DFT results

rev-vdW-DF2//r2SCAN+rVV10 gives the reaction [C2H3O2]* + HfCp(OMe)3 → OMe* + [C2H3O2]Hf(C5H5)(OMe)2* (HfCp(OMe)3 = (cyclopentadienyl)trimethoxohafnium) at a full inhibitor layer of acetic acid (bound by AcOH → C2H3O2* + ½ H2; 6.7 per nm²) on bare copper(111) (1.48 nm² cell) (remark: not checked against measurements; a higher saddle may lie on the way; a surface atom is drawn up, over an unknown barrier; from a constrained structure, not a true saddle) an ETS relative to the separated reactants of 1.79 eV and an Ea from the adsorbed state of 2.17 eV.
optB88-vdW//r2SCAN+rVV10 gives the reaction Mo(PhEt)2 → C16H19Mo* + H* (by C-H scission; Mo(PhEt)2 = bis(ethylbenzene)molybdenum) at a full inhibitor layer of butanethiol (bound by BuSH → C4H9S* + ½ H2; 6.1 per nm²) on bare tungsten(110) (1.48 nm² cell) (remark: not checked against measurements; a structure isn't fully relaxed; from a constrained structure, not a true saddle; the inhibitors move aside, over an unknown barrier) an ETS relative to the separated reactants of 5.98 eV, an Ea from the adsorbed state of 6.75 eV and a transition-state energy difference between the inhibited and uninhibited surfaces (inhibited − uninhibited, each at its best site) of 8.87 eV.
transition-state theory on HSE06-D3(BJ)//r2SCAN+rVV10 gives the reaction Mo(cht)(CO)2* + H2 → Mo(cht)(CO)2(H2) (which leaves the surface) on amorphous HfO2 with 6.7 OH per nm², carrying the product of Mo(cht)(CO)3 → Mo(cht)(CO)2* + CO (1.19 nm² cell, gas at 10 Pa) (remark: not checked against measurements; a higher saddle may lie on the way; one patch of a glass that a learned potential made; the precursor's own reaction is doubtful; the reference surface relaxed to a lower form; the surface rearranged as it relaxed) a common logarithm of the net per-site reaction rate in s⁻¹ at 150 °C, competition from other reactions ignored of -6.9, a common logarithm of the net per-site reaction rate in s⁻¹ at 250 °C, competition from other reactions ignored of -4.0, a common logarithm of the net per-site reaction rate in s⁻¹ at 350 °C, competition from other reactions ignored of -2.4 and a common logarithm of the net per-site reaction rate in s⁻¹ at 450 °C, competition from other reactions ignored of -1.5.
transition-state theory on r2SCAN+rVV10 gives HfCl4 adsorbed on a full inhibitor layer of butanethiol (bound by BuSH → C4H9S* + ½ H2; 5.0 per nm²), less one molecule per cell, on molybdenum (110) surface with an ordered (2×1) oxygen adlayer in three-fold hollows at half-monolayer coverage (1.82 nm² cell) (remark: not checked against measurements; the reference layer relaxed to a lower form; with estimated vibrations) a log10[k_des,mol (s⁻¹)] at 150 °C of 12.5.
transition-state theory on rev-vdW-DF2//r2SCAN+rVV10 predicts that the reaction RuO4 → RuO4 (which only trades O with the surface, and is left with no bond to it) on (101)-oriented α-cristobalite SiO2 capped with 4.9 Cl atoms per nm² of surface (1.63 nm² cell, gas at 10 Pa) (remark: this method missed its lab check on sticking probabilities; with estimated vibrations) has a log10[k(250 °C)/s⁻¹] for the adsorbed precursor state reacting of -15.0.
transition-state theory on optB88-vdW//r2SCAN+rVV10 gives tricarbonyl(trimethylenemethane)ruthenium adsorbed on a full inhibitor layer of (dimethylamino)trimethylsilane (bound by SiMe3(NMe2) → SiMe3(NMe2)*; 0.9 per nm²) on amorphous Al2O3 bearing 7.2 fluorine atoms per square nanometer (1.11 nm² cell, gas at 10 Pa) (remark: not checked against measurements; one patch of a glass that a learned potential made; the slab has a lower form; with estimated vibrations) a log10(equilibrium coverage) of the molecularly adsorbed species at 250 °C, as a fraction of sites and with reactions neglected of -4.0.
rev-vdW-DF2//r2SCAN+rVV10 gives the reaction Si(OH)(OtBu)3 → Si(OH)(OtBu)2* + OtBu* (Si(OH)(OtBu)3 = tris(tert-butoxy)(hydroxy)silane) at a full inhibitor layer of aniline (bound by aniline → C6H6N* + ½ H2; 1.9 per nm²) on bare ruthenium(0001) (1.57 nm² cell) (remark: not checked against measurements; from a constrained structure, not a true saddle; the inhibitors move aside, over an unknown barrier) an ETS relative to the separated reactants of 2.55 eV, an Ea from the adsorbed state of 3.92 eV and a transition-state energy difference between the inhibited and uninhibited surfaces (inhibited − uninhibited, each at its best site) of 3.46 eV.
transition-state theory on optB88-vdW//r2SCAN+rVV10 predicts that the reaction MoO2(acac)2 → C10H13MoO6* + H* (by C-H scission, on the surface's metal atoms; MoO2(acac)2 = bis(acetylacetonato)dioxomolybdenum) on pristine cubic TaN(100), distorted (1.54 nm² cell, gas at 10 Pa) (remark: r2SCAN+rVV10 missed its lab check on sticking probabilities; crowded by its periodic images; its electronic state is in doubt; other bonds change too; the ideal slab's distortion is peculiar to this cell) has a log10 of the reverse rate constant in s⁻¹ at 250 °C of 9.3.
transition-state theory on r2SCAN+rVV10 gives the reaction [C4H9S]* + Hf(NMe2)4 → NMe2* + [C4H9S]Hf(NMe2)3 (Hf(NMe2)4 = tetrakis(dimethylamido)hafnium) at a full inhibitor layer of butanethiol (bound by BuSH + NH2* → C4H9S* + NH3; 3.4 per nm²) on (2×1)-reconstructed Si(100) with each dimer capped by one NH2 and one H (NH2 groups all on the same side of the row) (1.18 nm² cell, gas at 10 Pa) (remark: not checked against measurements; with estimated vibrations) an Arrhenius activation energy for reaction from the adsorbed state (250 °C) of 2.19 eV, a log10 A (s⁻¹), reaction from the adsorbed state, 250 °C of 9.9, a log10[k(250 °C)/s⁻¹] for the adsorbed precursor state reacting of -11.2, a log10 of the reverse rate constant in s⁻¹ at 250 °C of -10.8 and a log10 of the reactive uptake coefficient at 250 °C of -25.0.
rev-vdW-DF2//r2SCAN+rVV10 predicts that the reaction Ge-H* + MoO2Cl2 → Ge-Cl* + MoHO2Cl on Si0.5Ge0.5(100)-(2×1), with one H on each dimer atom (1.22 nm² cell) (remark: not checked against measurements; one random arrangement of the alloy) has a ΔEr for forming the adsorbed products from the non-interacting reactants of 0.22 eV, a ΔE_rxn (separated reactants → separated products) of 0.61 eV and a desorption energy of the gaseous by-product of 0.40 eV.
transition-state theory on optB88-vdW//r2SCAN+rVV10 predicts that the reaction O-H* + Ru(EtCp)(dmpd) → O-Ru(EtCp)* + Hdmpd (Ru(EtCp)(dmpd) = (2,4-dimethylpentadienyl)(ethylcyclopentadienyl)ruthenium) on amorphous MoO3 surface bearing 4.1 OH groups per square nanometer, a model of the native oxide on Mo metal (1.46 nm² cell, gas at 10 Pa) (remark: r2SCAN+rVV10 missed its lab check on sticking probabilities; an electron probably moves on adsorption; an upper limit; from a constrained structure, not a true saddle; its electronic state is in doubt; one patch of a glass that a learned potential made; the adsorbed molecule is an ion; with estimated vibrations) has a common logarithm of the net per-site reaction rate in s⁻¹ at 150 °C, competition from other reactions ignored of -2.4, a common logarithm of the net per-site reaction rate in s⁻¹ at 250 °C, competition from other reactions ignored of 0.7, a common logarithm of the net per-site reaction rate in s⁻¹ at 350 °C, competition from other reactions ignored of 2.5 and a common logarithm of the net per-site reaction rate in s⁻¹ at 450 °C, competition from other reactions ignored of 2.4.
transition-state theory on optB88-vdW//r2SCAN+rVV10 gives the reaction N-H* + MoCl5 → N-MoCl4* + HCl on a-Si2N2O surface with 1.7 NH2 nm⁻², 3.4 OH nm⁻² and 3.4 NH nm⁻² (1.18 nm² cell, gas at 10 Pa) (remark: r2SCAN+rVV10 missed its lab check on sticking probabilities; its edge-sharing tetrahedra may be unusually reactive; one patch of a glass that a learned potential made; the adsorbed by-product has given its proton to another atom; the slab has a lower form; with estimated vibrations) a log10 of the reverse rate constant in s⁻¹ at 250 °C of 1.9.